r2SCAN meta-GGA run on Y4P2SeS [P2/m] finished: 4d orbital population per Y atom (occupied states) = 2.0, 3p orbital population per P atom (occupied states) = 4.0, centre of gravity of the occupied P 3p states with respect to the Fermi energy = -3.39 eV, 4p orbital population per Se atom (occupied states) = 4.7, centre of gravity of the occupied Se 4p states with respect to the Fermi energy = -4.86 eV, 3p orbital population per S atom (occupied states) = 4.8